First-principles data

According to PBEsol+D3(BJ), the (001) surface of α-MgH2 (P42/mnm) (4.5 Å film) has a conduction band minimum below the vacuum level of 2.03 eV. According to DFT (PBE), an Al_In[0] center (site 2 of 2) in In2AlGaN4 (Pm) (32-atom cell) has an average nearest-neighbor outward relaxation at the defect site of -0.217 angstrom and a maximum change in position of a host atom of 0.243 angstrom. According to DFT (PBEsol), Bi2Sb2STe5 (Cm) has a mean atomic volume of 31.4 Å3/atom. At the RPBE level, SrZn2Ag(110) surface (P4/mmm) (7.3 Å film) (remark: doubtful: it includes the strain energy of another functional's geometry) shows an E_surf of 0.14 J m-2. At the DFT (PBE) level, N substituting for C in rock-salt TaC (Fm-3m) (1 in 16) (remark: doubtful) shows an energy of substitution of -0.78 eV. At the DFT (PBEsol) level, a (001) film of TiAl2 (about 12 Å thick, with Si for the outermost Al) shows a total DOS at the Fermi energy of 0.557 states/eV per atom. At the r2SCAN meta-GGA level, WCr2P3(11-20) surface (P-6m2) (4.7 Å film) (remark: doubtful) shows a density of states within about 0.2 eV of the Fermi energy of 0.517 states/eV per atom. At the DFT (PBEsol) level, C substituting for N (next to 3 Mo and 3 Ta) in TaMo3N4 (P-6m2) (6.25% C) shows a lattice parameter a of 2.863 angstrom, a c of 11.36 angstrom and a relative change in mean atomic volume of 0.375 %. At the PBE+D3(BJ) level, MoReS4 (Pm) shows a density of states within about 0.2 eV of the Fermi energy of 0.463 states/eV per atom, a modulus of rigidity (Hill average) of 38.86 GPa, a VRH Young's modulus of 94.74 GPa and a Poisson's ratio νH in the Hill approximation of 0.219. According to MACE-MPA-0+D3(BJ) (machine-learned potential), a Zn_i[0] center in ZnSe (32-atom cell, Se-rich) has a ΔEf of 3.63 eV. According to DFT (PBEsol), MgZn2S3(11-20) surface (R3m) (7.7 Å film) has a conduction band minimum below the vacuum level of 3.39 eV. At the PET-OMAD-S (machine-learned potential) level, Ge3C (P3m1) shows an elastic stiffness constant C44 of 41.12 GPa. At the DFT (PBE) level, a F_O center (6-fold site) in BaSrTi2O6 (R3m) (8.33% F) (remark: doubtful) shows a M_tot per cell of 0.105 Bohr magnetons and a largest single-site spin moment (m_max) of 0.035 Bohr magnetons. At the DFT (PBEsol) level, Hf3TiO8 (Immm) shows a D_calc of 8.313 g/cc, an average distance from each atom to its closest neighbor of 2.008 angstrom, a lattice parameter a of 6.276 angstrom, a lattice parameter b of 6.727 angstrom, a c of 6.730 angstrom and a mean Ti–neighbor distance (6 nearest neighbors) of 1.983 angstrom. According to revTPSS, InGa3As4(010) surface (Cm) (6.2 Å film) has a valence band maximum below the vacuum level of 5.32 eV. According to r2SCAN meta-GGA, a Nb_Ti[0] center (site 2 of 2) in Ti2TaNbC4 (R3m) (32-atom cell) has a density of states within about 0.4 eV of the Fermi energy of 0.291 states/eV per atom.